Calculated properties

crystal; case; method; remark; ¹⁷O quadrupole coupling constant (C_Q) [MHz]; η (EFG)
low-density amorphous structure of InGaZnO4 at 5.53 grams per cubic centimetre; O atom (bonded to 1 In, 1 Ga and 2 Zn at 1.82 to 2.47 Å), defect-free, quenched sample 1; r²SCAN; "such values missed their lab check; a learned potential made the glass; the sign means little, as η is near 1"; -2.63; 0.94